[r2SCAN+U with the gap of HSE06, with independent particles] MgNi2W3O12 (P2/c): Im(ñ) of the film at 248 nm = 0.58, n_film(248 nm) = 3.07
[r2SCAN+rVV10] Hf₅Sn₃(11-20) surface (P6₃/mcm, #193): workfunction = 4.7 eV
[DFT (r2SCAN)] TaB (Cmcm), (130) surface: workfunction = 4.7 eV [measured: TaB (Cmcm): work function 2.9 eV]
[r2SCAN+rVV10] AuIn₃O₆ (P-1, #2): V/N = 12 Å³ per atom
[DFT (r2SCAN)] MgSc₂S₃ (P-3m1, #164): r2SCAN square-wire resistivity ρ (w = 8 nm, T = 300 K, any SOC correction included) = 65.1 μΩ·cm, Drude relaxation time at 300 K (r2SCAN, with any spin-orbit correction) = 6.7 fs, phonon-limited resistivity at 77 K from the Ziman formula (r2SCAN, including any spin-orbit correction) = 10.20 μΩ·cm, plasma energy ħω_p calculated with r2SCAN, including any SOC shift = 3.23 eV, temperature coefficient of the phonon-limited resistivity at 300 K = 0.368 % per K, resistivity anisotropy ρ_max/ρ_min (r2SCAN, with any spin-orbit correction) = 11.93
[hybrid DFT (HSE06)] ScAlCO (P6₃mc, #186): calculated bandgap energy = 2.2 eV
[r2SCAN+rVV10] Ba₃SrCa₂W₂O₁₂ (Pm, #6): ρ = 6.54 g/cm³, energy relative to competing phases = 10 meV per atom, cohesive energy (E_coh) = 6.31 eV per atom
[DFT-PBEsol] MnFeB₂ (Pmc2₁, #26): phonon contribution to the resistivity at T = 300 K along the best-conducting axis = 40.27 μΩ·cm, mean spin polarisation of the phonon-limited current = -33 %, unsigned mean current spin polarisation with phonon scattering alone = 33 %, phonon-limited current spin polarization P, maximized over direction = 37 %
[hybrid DFT (HSE06)] Ba₂SiTe₄ (P2₁/m, #11): net magnetization = 0.0 Bohr magnetons per atom
[r2SCAN+rVV10] CuInSiS₄ (I-4, #82): LTC in the direction of easiest heat flow at 300 K from the phonon Boltzmann equation at the r2SCAN level = 9.78 W/mK
[DFT (r2SCAN)] Ti₄NbN₄ (I4/m, #87): root mean square Fermi velocity = 3.65 10⁵ m/s, a-axis plasma frequency = 4.07 eV, unscreened plasma frequency along b = 4.07 eV, plasma frequency ωp along c = 2.77 eV
[DFT (r2SCAN)] AcNiZn₂ (Cmcm, #63): electron mean free path–resistivity product λρ_0 = 16.4 10⁻¹⁶ Ω m², ρ × λ (best axis) = 11.6 10⁻¹⁶ Ω m², ρλ along the worst axis = 27.6 10⁻¹⁶ Ω m², majority-minus-minority spin polarisation of the current = 0.00 %
[derived from Berry phases for the Born charges (r2SCAN+U)] MgVO₂ (R-3m, #166): maximum principal value of the vanadium Born effective charge tensor = 1.89 e
[r2SCAN+rVV10] ScInS3 (I41/amd): V/N = 23 Å³ per atom
[r2SCAN+rVV10] La3Mg7In4 (Immm): ρ = 4.73 g/cm³, energy relative to competing phases = 36 meV per atom, cohesive energy (E_coh) = 2.94 eV per atom, DOS at EF = 0.40 per eV per atom
[r2SCAN's bands fitted to HSE06's (with spin-orbit coupling)] Mg4ZnSe5 (P21), temperature: 900, bands: hse06, carriers: electrons, doping: 19: Eg of the adopted band structure in HSE06 with spin-orbit interaction = 3.29 eV
[DFT-PBEsol] fcc palladium: bulk modulus B = 205 GPa [measured: bulk modulus 176 GPa (cast)]
[Boltzmann equation in PET-OMat, on a structure that the potential relaxed and DFT didn't] copper(II) chromate (CuCrO₄) (P-1, #2), temperature: 300, grain: 20 (remark: without scattering by spins): orientationally averaged κph at T = 300 K from the BTE with MLIP force constants = 2.62 W/mK, κph at 300 K along the most thermally conductive direction, from the BTE using a machine learning potential (MLP) = 3.76 W/mK, lattice contribution to the thermal conductivity at 300 K, minimized over direction (Boltzmann equation, ML interatomic potential) = 1.03 W/mK, κL,max/κL,min at 300 K (MLIP, BTE) = 3.64, average lattice thermal conductivity without isotope scattering at 300 K from the Boltzmann transport equation with a machine-learned interatomic potential = 2.62 W/mK, κL along a at 300 K (MLIP, BTE) = 1.78 W/mK
[DFT (r2SCAN)] YbNi₄Cd (F-43m, #216) (remark: the magnetic order is undecided): max. atomic moment = 0.36 μB, magnetisation μ0M = 0.20 T, magnitude of the spin polarisation of the Fermi-level density of states = 79 %
[optB86b-vdW] strontium nitride chloride (Sr₂NCl) (R-3m, #166): net magnetization = 0.0 Bohr magnetons per atom
[r2SCAN+rVV10] Pr₂Tb₃Ga₄ (Pnma, #62): V/N = 26 Å³ per atom
[DFT (r2SCAN)] ZnWN2 (P63/mmc): net magnetization = 0.0 Bohr magnetons per atom
[DFT (r2SCAN)] Ti₂IrGa₃ (P6₃/mmc, #194): max. atomic moment = 0.49 μB, magnetisation μ0M = 0.00 T, magnitude of the spin polarisation of the Fermi-level density of states = 0.00 %, ferromagnetic stabilization energy relative to the lowest competing magnetic order = -32 meV per magnetic atom
[the Boltzmann equation for a metal (on r2SCAN's electron-phonon coupling, with PBEsol's spin-orbit correction)] ThPtAl₆ (P4/mmm, #123): electron λ_mfp (300 K, r2SCAN, any SOC correction applied) = 11.0 nm, ρph(300 K) = 25.41 μΩ·cm, r2SCAN square-wire resistivity ρ (w = 8 nm, T = 300 K, any SOC correction included) = 49.5 μΩ·cm, Drude relaxation time at 300 K (r2SCAN, with any spin-orbit correction) = 16.3 fs, resistivity anisotropy ρ_max/ρ_min (r2SCAN, with any spin-orbit correction) = 1.37, electrical resistivity due to phonon scattering at 300 K in the direction of highest conductivity (r²SCAN plus any spin-orbit coupling correction) = 23.12 μΩ·cm